Computed values

CuAgZnSiSe4 (I-4) | r²SCAN-L | volume: 22.9 Å³ per atom
B4AsP3 (P-43m) | GLLB-SC | hole mass (harmonic mean over directions): 0.298 m_e
Ba2MgPd (R3m) | MACE-MPA-0 (machine-learned potential) (remark: without LO-TO splitting) | top optical phonon: 223 cm⁻¹
wurtzite zinc(II) selenide (P63mc), uniaxial [1-100] strain of +3% | LDA | calculated band gap: 0.97 eV [measured: unstrained ZnSe (wurtzite, P63mc): band gap 2.8 eV (300 K, direct)]
chalcopyrite ZnSnAs2 (I-42d), at 2 GPa | r²SCAN (remark: without LO-TO splitting) | top optical phonon: 249 cm⁻¹
Rh2CuAl (Fm-3m) | PBEsol | lowest optical phonon at the zone centre (negative if imaginary): 182.0 cm⁻¹
ZrTiS4 (Imma) | PET-OMAD-S (machine-learned potential) | energy of formation: -1.45 eV per atom
Hf2W2CN2 (Imm2) | PBEsol | density of states within about 0.2 eV of the Fermi level: 0.459 states/eV per atom | shear modulus (Hill average): 145.2 GPa | Young's modulus (Hill average): 374.6 GPa | Poisson's ratio (Hill average): 0.290 | longitudinal speed of sound in a polycrystal: 5.686 km/s | transverse speed of sound in a polycrystal: 3.092 km/s
TiCuB (Cmcm), (001)-plane biaxial strain: -1.5% | r²SCAN (remark: without LO-TO splitting) | top optical phonon: 848 cm⁻¹
RuIr2Cu (P4/mmm) | PET-OMat-S (machine-learned potential) | elastic constant C44: 160.5 GPa | Poisson's ratio (Hill average): 0.268 | longitudinal speed of sound in a polycrystal: 5.169 km/s | transverse speed of sound in a polycrystal: 2.911 km/s | elastic Debye temperature: 402.6 K
InGaAl3N5 (Imm2) | BEEF-vdW | energy of formation: -0.85 eV per atom
Cu2SnBr6 (R-3), under an applied pressure of 8 GPa | HSE06+D3 | lowest optical phonon at the zone centre (negative if imaginary): 33.91 cm⁻¹